When Re on S's site in free-standing monolayer 2H-MoS2 is calculated with hybrid DFT (HSE06) (remark: such sites, shapes and spins missed their lab check), the distance from the Re atom to its nearest neighbour, Mo (charge -1) is 2.62 Å and the Bader charge of the Re atom (charge -1) is 0.25 e.